HSE06@PBE gives the (10-10) surface of potassium aluminum molybdate (P-3m1, No. 164) (9.7-Å-thick slab) a valence band maximum below the vacuum level of 7.55 eV.
When ReB2 (P63/mmc) is measured, a = 2.9, c = 7.478 Å (hexagonal, powder) and the density is 12.669 g/cm³ (X-ray). PBEsol predicts that hexagonal rhenium diboride has a lattice constant a of 2.891 angstrom, a lattice parameter c of 7.451 angstrom, a ρ_calc of 12.79 g/cm^3, a mean NN distance of 1.952 angstrom and a shortest interatomic distance d_min of 1.817 angstrom.